Computed values

Al5 As2 B1 N1 P3 (Pm), (100)-plane biaxial strain: +2%, cell clamped out of plane by HSE06 -> computed smallest direct gap 0.730 eV, E_strain 10.01 meV atom⁻¹, average in-plane stress (σ_xx + σ_yy)/2 (tensile > 0) 4.396 GPa
Hf1 Se1 Te1 (I212121) by evGW@r2SCAN -> computed smallest direct gap 3.234 eV, median of the optical transition energies 6.041 eV
BaGa4O7 (Pmn21), +1% biaxial strain in the (001) plane by HSE06 -> computed smallest direct gap 4.635 eV
Bi1 Cd2 O6 Sb1 (R-3) by B3PW91 -> computed smallest direct gap 4.201 eV, median of the optical transition energies 8.217 eV
Na2SiSe3 (Cmc21), +0.5% biaxial strain in the (001) plane by GLLB-SC -> computed smallest direct gap 4.407 eV
Ag2 Mg1 S1 Sn1 Te3 (Cc), in the Ag2CdSnSTe3 lattice by HISS -> computed smallest direct gap 1.203 eV
Mg2SnS4 (P-3m1) by HSE06 -> computed smallest direct gap 2.826 eV, m_h* (harmonic average over directions) 0.683 mₑ [lab value: Mg2SnS4 (orthorhombic, Pnma): band gap 2.05 eV (approximate)]
Au2 K2 Sn1 Te4 (C222) by r²SCAN -> computed smallest direct gap 0.342 eV